Computed values

Q: What does DFT-PBEsol give for HgIn (R-3m, no. 166) (+1.2% biaxial strain in the (0001) plane) (remark: without LO-TO splitting)?
A: The highest-frequency Γ mode without LO–TO splitting is 127 cm^-1.

Task: estimate the GFN1-xTB (tight binding) result for SnSi<sub>5</sub>C<sub>6</sub> (P3m1, no. 156) (-1.5% biaxial strain in the (10-10) plane).
Answer: volume 11 A^3/atom